TiInBr6 [R-3]
functional: SevenNet-l3i5 (machine-learned potential)
remark: without LO-TO splitting
top zone-centre optical mode: 197 cm-1

Sr2ZnO3 [P-3m1], in the Ca2ZnO3 lattice
functional: rigid-ion Morse (force field)
bulk modulus B: 196 GPa

OsCl2F6 [R-3]
functional: DFT (r2SCAN)
magnetization M: 0.2 Bohr magnetons per atom

MnZn12 [Im-3]
functional: DFT (LDA)
calculated E_gap: 0.0 eV

MgZn7S7Se [P3m1], in the CdZn7S7Se lattice
functional: DFT (r2SCAN)
absorption edge at α = 10 μm⁻¹: 3.964 eV
reflectance R at λ = 589 nm: 18.06 %
refractive index at 589 nm: 2.478
Im(ñ) at 589 nm: 0.001
refractive index at 193 nm: 2.961
Im(ñ) at 193 nm: 2.031

KVCl6 [F-43m], +1% uniaxial strain along [111]
functional: DFT (r2SCAN)
V/N: 28 Å^3/atom

Ni12AlAgCu2 [P-1], -1.5% biaxial strain in the (010) plane
functional: hybrid DFT (HSE06)
magnetization M: 0.6 Bohr magnetons per atom

K2LaYO4 [P2/m]
functional: revTPSS
enthalpy of formation: -2.7 eV per atom

MnV5Cr2 [I4/mmm]
functional: SevenNet-l3i5 (machine-learned potential)
lowest optical-branch frequency at the BZ center (negative for an imaginary mode): 147.3 cm-1

Rb2MnFeC6N6 [Fm-3m]
functional: DFT-PBEsol
V/N: 15 Å^3/atom

CoNiAl2 [P21/m], on the lattice of CoNiSi2
functional: DFT (r2SCAN)
DOS near EF (about ±0.2 eV): 0.627 states/eV per atom

Ti5Co3 [P4/mmm]
functional: DFT (r2SCAN)
enthalpy of formation: -0.3 eV per atom

BaSr3O4 [Cmmm]
functional: r2SCAN+rVV10
remark: doubtful: it includes the strain energy of another functional's geometry
enthalpy of formation: -3.0 eV per atom

GaAl3SbAs3 [P3m1], (0001) plane strained biaxially by -1.2%
functional: DFT-PBEsol
ΔE vs. the undeformed cell: 3.243 meV/atom
avg. in-plane stress (+ = tension): -1.783 GPa

Gd4SnPTe2 [Imma], C2/m ordered phase, 62% dissimilar pairs
functional: PET-OMat-S (machine-learned potential)
isotropic shear modulus μ (Hill approximation): 29.99 GPa
Young's modulus (Voigt–Reuss–Hill average): 76.29 GPa
highest zone-center phonon frequency of the computed cell: 186.4 cm-1
ΔE relative to the P2/m ordered structure (46% unlike pairs): 65.17 meV/atom
νH: 0.272
longitudinal sound velocity vl (polycrystalline): 3.606 km s⁻¹

Sn6TeSe [Pmm2], (010) plane strained biaxially by -0.8%
functional: DFT-PBEsol
V/N: 27 Å^3/atom